Calculated properties

We ran HSE on Cr on Hf's site in HfZrO4 in Pc (polar orthorhombic phase, Hf and Zr in alternate (001) planes, charge +1, spin 1/2, about C1 symmetry) (remark: may be spin-contaminated) and found that its total spin population on the Cr atoms is 1.22 electrons, its total spin population on the Hf atoms is 0.01 electrons, its total spin population on the O atoms is -0.23 electrons and its total spin population on the Zr atoms is 0.01 electrons.

We ran HSE on a Cr dopant on a Mg site in MgO (defect charge 0, spin quantum number 2, local symmetry approx. D4h) and found that its total spin population on the Cr atoms is 3.66 electrons, its total spin population on the Mg atoms is 0.03 electrons and its total spin population on the O atoms is 0.30 electrons.